| compound | space group | method | result |
|---|---|---|---|
| SrAu<sub>10</sub>Ga<sub>2</sub> | Fmmm, No. 69 | r2SCAN | absolute value of the nuclear quadrupole coupling constant of gallium 9.12 MHz; highest nuclear quadrupole resonance frequency of gallium 4.65 MHz |
| Ti2I5Br | Amm2 | r2SCAN+U+rVV10 | absolute value of the nuclear quadrupole coupling constant of bromine 125 MHz; highest nuclear quadrupole resonance frequency of bromine 63.5 MHz |
| C2H7N4NaO2 | Pnma | r2SCAN+rVV10 | absolute value of the nuclear quadrupole coupling constant of oxygen 8.42 MHz; highest nuclear quadrupole resonance frequency of oxygen 2.29 MHz |
| CsGd<sub>2</sub>Ag<sub>3</sub>Se<sub>5</sub> | Cmcm, No. 63 | r2SCAN+rVV10 | absolute value of the nuclear quadrupole coupling constant of gadolinium 144 MHz; highest nuclear quadrupole resonance frequency of gadolinium 81.9 MHz |
| ordered Hf<sub>0.5</sub>Ti<sub>0.5</sub>W<sub>7</sub> | Cmmm, No. 65 | r2SCAN | absolute value of the nuclear quadrupole coupling constant of titanium 4.35 MHz; highest nuclear quadrupole resonance frequency of titanium 0.931 MHz |
| γ-ZrH | P42/mmc | r2SCAN | absolute value of the nuclear quadrupole coupling constant of hydrogen 0.0063 MHz; highest nuclear quadrupole resonance frequency of hydrogen 0.0047 MHz |
| RbLiCoI<sub>4</sub> | P2<sub>1</sub>/m, No. 11 | r2SCAN+U+rVV10 | absolute value of the nuclear quadrupole coupling constant of lithium 0.030 MHz; highest nuclear quadrupole resonance frequency of lithium 0.017 MHz; main component V<sub>zz</sub> of the EFG tensor at Co 0.91 ×10²¹ V/m²; quadrupole asymmetry parameter for cobalt 0.60; absolute value of the nuclear quadrupole coupling constant of cobalt 9.29 MHz; highest nuclear quadrupole resonance frequency of cobalt 1.92 MHz |
| TiNb2In | P4/mmm | r2SCAN | absolute value of the nuclear quadrupole coupling constant of niobium 25.2 MHz; highest nuclear quadrupole resonance frequency of niobium 4.10 MHz; main component V<sub>zz</sub> of the EFG tensor at In -4.84 ×10²¹ V/m²; quadrupole asymmetry parameter for indium 0.00; absolute value of the nuclear quadrupole coupling constant of indium 90.3 MHz; highest nuclear quadrupole resonance frequency of indium 15.0 MHz |